Calculations on Ga4AlSb5 (I-4) with LDA yield a volume of 28.0 Å³ per atom.